Calculated properties

When Bi substituting for Ge (site 2 of 3) in Ge3Sb2SeTe5 [P1] (1 in 9) is calculated with r2SCAN+rVV10, the electronic density of states near the Fermi level (within about 0.4 eV) is 0.341 states/eV per atom.